Simulation summary

We ran r²SCAN on Mo₁₆S₃₁ [R3m, No. 160] and found that its electronic permittivity by r2SCAN is 12.54.
When NaLiV₂Mo₂O₁₂ [R3, No. 146] is calculated with r²SCAN, the electronic permittivity by r2SCAN is 5.40.
We ran r²SCAN on MgNiF₆ [R3̄, No. 148] and found that its electronic permittivity by r2SCAN is 2.98.
We ran r²SCAN on Ca3Ga2Si3O12 [Ia-3d] and found that its electronic permittivity by r2SCAN is 3.22.
We ran r²SCAN on double perovskite strontium aluminum niobate and found that its electronic permittivity by r2SCAN is 4.24.
When Zn5(CN2)4(OH)F [Imm2] is calculated with r²SCAN, the electronic permittivity by r2SCAN is 3.21.
We ran r²SCAN on Mg2In4Se3S5 [P3m1] and found that its electronic permittivity by r2SCAN is 5.80.
When ScSbO4 [P21/c] is calculated with r²SCAN, the electronic permittivity by r2SCAN is 4.17.
When yttrium tungstate [P1̄, No. 2] is calculated with r²SCAN, the electronic permittivity by r2SCAN is 3.86.
We ran r²SCAN on RbGeF₃ [Pna2₁, No. 33] and found that its electronic permittivity by r2SCAN is 2.32.
We ran r²SCAN on scheelite hafnium germanate and found that its electronic permittivity by r2SCAN is 4.34.
We ran r²SCAN on BeB₂Se₄ [I4̄, No. 82] and found that its electronic permittivity by r2SCAN is 7.09.
When NaAuGa₂Te₄ [I4̄, No. 82] is calculated with r²SCAN, the electronic permittivity by r2SCAN is 9.73.
We ran r²SCAN on CsGaTe2 [I4/mcm] and found that its electronic permittivity by r2SCAN is 6.05.
When ZnB₄S₇ [C2, No. 5] is calculated with r²SCAN, the electronic permittivity by r2SCAN is 6.53.
When Zn3NF3 [Pm-3m] is calculated with r²SCAN, the electronic permittivity by r2SCAN is 3.79.
When NaYCd2Te4 [P-3m1] is calculated with r²SCAN, the electronic permittivity by r2SCAN is 6.94.
When GaAlF₆ [P312, No. 149] is calculated with r²SCAN, the electronic permittivity by r2SCAN is 2.17.
When RbSi₃As₃ [Pmn2₁, No. 31] is calculated with r²SCAN, the electronic permittivity by r2SCAN is 7.54.
When SiAsS [P-1] is calculated with r²SCAN, the electronic permittivity by r2SCAN is 6.69.
When Cs₃CuSiTe₃Se [Cm, No. 8] is calculated with r²SCAN, the electronic permittivity by r2SCAN is 4.41.
When Mg4BeSi10O25 [Cmme] is calculated with r²SCAN, the electronic permittivity by r2SCAN is 2.23.
We ran r²SCAN on Cu₅Ga₂Al₃O₁₀ [R3̄m, No. 166] and found that its electronic permittivity by r2SCAN is 5.34.
When CaNiCo2O6 [C2/m] is calculated with r²SCAN, the electronic permittivity by r2SCAN is 7.39.
When ZnGa₂ON₂ [P3m1, No. 156] is calculated with r²SCAN, the electronic permittivity by r2SCAN is 5.13.
When TlBiO2 [C2/c] is calculated with r²SCAN, the electronic permittivity by r2SCAN is 5.24.
When luzonite Ga₃AlAs₄ is calculated with r²SCAN, the electronic permittivity by r2SCAN is 10.59.
When La₃YO₆ [R3̄, No. 148] is calculated with r²SCAN, the electronic permittivity by r2SCAN is 3.95.
We ran r²SCAN on ThVO4Br [C2/m] and found that its electronic permittivity by r2SCAN is 4.32.
When Al₃SiP₂ON₇ [Pm, No. 6] is calculated with r²SCAN, the electronic permittivity by r2SCAN is 3.82.
When Be₇SiN₆ [P4₂/nnm, No. 134] is calculated with r²SCAN, the electronic permittivity by r2SCAN is 4.47.
When Tl2SeO3 [P-3m1] is calculated with r²SCAN, the electronic permittivity by r2SCAN is 4.50.